Calculated properties

TiMgN₂ in R3̄m, #166
functional: HSE06
formation energy per atom: -1.46 eV/atom

NaAuF4 in P4/mmm
functional: PBEsol
formation energy per atom: -1.35 eV/atom

Pb2SnS2Te in I4/mmm
functional: r2SCAN
formation energy per atom: -0.49 eV/atom

ordered Ga₀.₄Al₀.₆As₀.₂Sb₀.₈ in Cm, #8
functional: PBEsol
formation energy per atom: -0.15 eV/atom

In₅GaN₃Sb₃ in Pmm2, #25
functional: SevenNet-l3i5 (machine-learned potential)
remark: doubtful: it relaxed to a cell whose proportions differ from the given one's by over 8%
formation energy per atom: 0.17 eV/atom

MnGa₄CuSe₈ in R3m, #160
functional: HSE06
formation energy per atom: -0.57 eV/atom

InKCs₂Cl₄ in Cm, #8
functional: PBEsol
formation energy per atom: -1.69 eV/atom

ZnPbSeTe in P3m1
functional: r2SCAN
formation energy per atom: -0.47 eV/atom